harmonic transition-state theory on rev-vdW-DF2 predicts that the elementary step cyclo[CH₂CH₂CH₂CH₂CH₂]* → cyclo[CH₂CH₂CH₂CH₂CH]* + H* on the Ru(10-11) surface (remark: this method missed its lab check on barriers) has a log10 of the forward rate constant in s⁻¹ (200 °C) of 8.0, a log10 of the forward rate constant in s⁻¹ (300 °C) of 8.7, a log10 of the forward rate constant in s⁻¹ (400 °C) of 9.2, a log10 of the backward rate constant in s⁻¹ (300 °C, per site at unit coverages) of 4.4 and a log10 of the reaction probability per collision from the gas (300 °C) of -1.4. harmonic transition-state theory on RPBE//rev-vdW-DF2 gives the reaction Rh(C2H4)2(Cp)* → Rh(C2H4)(Cp)* + C2H4* on Rh(111) precovered with 3.8 NH per nm² (lateral cell area: 1.57 nm²) (remark: only an estimate, as no saddle converged; may be too fast, as any rise to the separated fragments isn't counted; the reactant is unbound in this method, so this means little) a log10 of the forward rate constant in s⁻¹ (200 °C) of 4.9, a log10 of the forward rate constant in s⁻¹ (300 °C) of 6.7 and a log10 of the forward rate constant in s⁻¹ (400 °C) of 7.9. harmonic transition-state theory on rev-vdW-DF2 predicts that breakdown of Mo(CH₂CHCH₂)(CH₂CHCH) already adsorbed on molybdenum (110) into Mo(CH₂CHCH₂)* and CH₂CHCH* (remark: this method missed its lab check on barriers; the barrier may be too low, as DFT didn't follow the whole path) has a log10 of the forward rate constant in s⁻¹ (200 °C) of 3.7, a log10 of the forward rate constant in s⁻¹ (300 °C) of 5.3, a log10 of the forward rate constant in s⁻¹ (400 °C) of 6.4 and a log10 of the backward rate constant in s⁻¹ (300 °C, per site at unit coverages) of 5.1. harmonic transition-state theory on r2SCAN+rVV10//rev-vdW-DF2 predicts that SiCl₂(ads) → SiCl(ads) + Cl(ads) on NiSi(010) (Ni/Si termination, b < a < c) (remark: the same calculation in rev-vdW-DF2 missed its lab check on barriers; the surface itself rearranges) has a log10 of the forward rate constant in s⁻¹ (200 °C) of 7.1, a log10 of the forward rate constant in s⁻¹ (300 °C) of 8.1, a log10 of the forward rate constant in s⁻¹ (400 °C) of 8.8, a log10 of the backward rate constant in s⁻¹ (300 °C, per site at unit coverages) of 4.8 and a log10 of the reaction probability per collision from the gas (300 °C) of 0.0.